r2SCAN meta-GGA run on melt-quenched amorphous zirconium aluminum oxide (Zr0.77Al0.23O1.885) (remark: a learned potential made the glass) finished: static dielectric constant = 19.8
r²SCAN with HSE06's shift run on amorphous Ge48S52 (remark: a learned potential made the glass) finished: refractive index at 1550 nm = 3.034
r²SCAN with HSE06's shift run on melt-quenched amorphous hafnium tantalum barium oxide (Hf0.59Ta0.34Ba0.07O2.1) (remark: a learned potential made the glass) finished: calculated Tauc gap = 4.99 eV, refractive index at 633 nm = 2.068
r²SCAN+rVV10 run on melt-quenched amorphous zinc tin zirconium oxide (Zn0.47Sn0.33Zr0.2O1.53) (remark: a learned potential made the glass) finished: density = 5.925 g/cm³, Young's modulus = 109 GPa, mean coordination of the cations = 5.28, mean bond length = 2.059 Å, formation energy = -2.12 eV/atom